| Formula | Space group | System | Method | Remark | Result |
|---|---|---|---|---|---|
| bare 4H-SiC(11-20) | - | C atom (in C5H7O2; bonded to O and 3 C; one of 2 alike) of reacted acetylacetone (enol) (split into C5H7O2 (on C and Si) and H (on C)), coverage 0.93 per nm² | HSE06 ΔSCF on r2SCAN+rVV10 geometries | other products may be lower | core-level C 1s binding energy (from the vacuum level of the adsorbate-free surface, calibrated to one measured line) 291.17 eV; core-level C 1s binding-energy shift (relative to the substrate's own line) 3.27 eV |
| trigonal Nb2N (niobium subnitride) | P-31m | Na impurity, rich limits set by the pure elements or spontaneous vacancies, ignoring other compounds | optB86b-vdW on r2SCAN geometries | not checked against measurements | equilibrium activation energy of diffusion as an interstitial, from its most stable site (Nb-rich) 5.46 eV; equilibrium activation energy of diffusion as an interstitial, from its most stable site (N-rich) 7.04 eV |
| hydroxylated m-HfO2(-111) slab with 2.3 singly coordinated and 2.3 bridge-bonded OH groups per nm² of surface | - | I atom (in I3Si; bonded to Si, and to Hf of the surface) of reacted SiI4 (split into I3Si (on Hf and O) and I (on Hf)), coverage 0.76 per nm² | r2SCAN ΔSCF on r2SCAN+rVV10 geometries | not checked against measurements; other products may be lower | core-level I 3d5/2 binding-energy shift (relative to I bonded to Si in gaseous SiI4) -0.85 eV; initial-state part of the I 3d5/2 shift (relative to I bonded to Si in gaseous SiI4) 0.19 eV; final-state (screening) part of the I 3d5/2 shift (relative to I bonded to Si in gaseous SiI4) -1.04 eV |
| InGaZnO4 (R3m) containing 1.4×10²¹ cm⁻³ of Re_In defects (11.1% of In sites) | - | crystal with Ga and Zn in separate layers, periodic array of neutral dopants, at the undoped r2SCAN lattice, no spin-orbit coupling | TASK on r2SCAN geometries | not checked against measurements | Fermi level above the conduction band edge (undoped host with as many electrons in jellium) 1.261 eV |
| the reaction AlH(CH3)2* → AlH(CH3)* + CH3* on Al-terminated Al3Ta(110) precovered with 17.2 Al per nm² | - | 1.4 nm² cell | harmonic transition-state theory on rev-vdW-DF2 | this method missed its lab check on clean surfaces' barriers; the surface itself rearranges; the barrier may be too high, as the path starts above the reactants' lowest state | log10 of the backward rate constant in s⁻¹ (300 °C, per site at unit coverages) 10.4 |
| the aqueous cleavage of the Si-O bond of Si(CH3)2(OH)-OSi(OH)3 (a cluster model of a low-k organosilicate) by H2F3⁻ | - | 3 further explicit waters, etchant at 1 mol/L, associative path | ωB97M-V/SMD//B3LYP-D4 | this method missed its lab check | gas-phase electronic part of the Gibbs energy barrier at 25 °C 81.8 kJ/mol; continuum solvation part of the Gibbs energy barrier at 25 °C -15.1 kJ/mol; zero-point part of the Gibbs energy barrier at 25 °C 0.8 kJ/mol; thermal enthalpy part of the Gibbs energy barrier at 25 °C 1.7 kJ/mol; entropic (-TΔS) part of the Gibbs energy barrier at 25 °C -4.0 kJ/mol |
| Ni2Al3 | P-3m1 | Pd on Al's site, the lowest of the inequivalent sites, rich limits set by the pure elements or spontaneous vacancies, ignoring other compounds | optB86b-vdW on r2SCAN geometries | not checked against measurements | solution energy (Ni-rich, Pd from bulk Pd) -0.19 eV; solution energy (Al-rich, Pd from bulk Pd) 0.84 eV |
| amorphous In-Ga-Zn oxide (In:Ga:Zn = 1:3:6) | - | In atom (neighbours O at 2.05, 2.08, 2.16, 2.22 and 2.22 Å; nearest metal Zn at 2.97 Å; 2.37 Å from the defect) at an O vacancy (charge +2; the missing O was bonded to 1 In and 3 Zn; nearest metals Zn at 2.2 Å, Zn at 2.2 Å, Zn at 2.3 Å, In at 2.4 Å and Zn at 3.0 Å) | r2SCAN | not checked against measurements; a learned potential made the glass; includes a lasting rearrangement of the glass; without the cell's charged background, about 0.2 eV higher per unit of positive charge; with the core hole its sign may differ | initial-state In 1s binding-energy shift (relative to its element's mean in the defect-free film) 0.22 eV; initial-state In 1s binding-energy shift (relative to the same atom without the defect) 0.66 eV |